Simulation summary

We ran GGA-PBEsol on GaBP2 [P3m1] and found that its Θ_D (elastic) is 611.0 K.

We ran GGA-PBEsol on Ti3NbN4 [Cmmm] and found that its Θ_D (elastic) is 861.2 K.

We ran revPBE on InScN2 [P-4m2] and found that its Θ_D (elastic) is 393.1 K.

We ran GGA-PBEsol on ordered Cd0.75Zn0.25S [P-4m2] and found that its Θ_D (elastic) is 242.8 K.

We ran GGA-PBEsol on ordered In0.75Al0.25P [P3m1] and found that its Θ_D (elastic) is 325.0 K.

When Al3Ag [P4/mmm] (on the lattice of Ru3Ag) is calculated with r²SCAN, the Θ_D (elastic) is 482.8 K.

Experimentally, Si (Fd-3m) has a Debye temperature of 640 K. When Si-II is calculated with PET-OMAD-S (machine-learned potential), the Θ_D (elastic) is 521.6 K.

When MoGeC2 [R3m] is calculated with GGA-PBEsol, the Θ_D (elastic) is 514.9 K.

We ran r²SCAN on AlRu2Ta [P4/mmm] and found that its Θ_D (elastic) is 459.1 K.

When Rh2CuAl [P4/mmm] is calculated with GGA-PBEsol, the Θ_D (elastic) is 433.5 K.

We ran GGA-PBEsol on Bi2Mg2Ca [P-3m1] and found that its Θ_D (elastic) is 219.2 K.

We ran r2SCAN+D3(BJ) on NaKTe [P4/nmm] and found that its Θ_D (elastic) is 189.9 K.